DFT results

formula; space group; system; functional; result; expt.
Ag3TeS3Cl; R3m; -; PBE; "density 4.691 g/cm³; mean distance to the nearest neighbour 2.494 Å; lattice constant a 7.888 Å; lattice constant c 11.48 Å; mean distance from Ag to its 4 nearest neighbours 2.590 Å"; -
SiO2; Ima2; neutral O vacancy (V_O) (site 2 of 3), simulation box of 36 atoms; PBE; "calculated widest gap near the Fermi level 5.702 eV; calculated gap between filled and empty levels 5.702 eV"; undoped SiO2 (phase not stated): band gap 9.0 eV (indirect)
AlIn2GaAs3P; Cm; -; r2SCAN; calculated band gap 0.94 eV; -
K2GeF6; P-3; neutral F self-interstitial (F_i), simulation box of 27 atoms; PBEsol; "calculated widest gap near the Fermi level 4.131 eV; calculated gap between filled and empty levels 1.484 eV"; -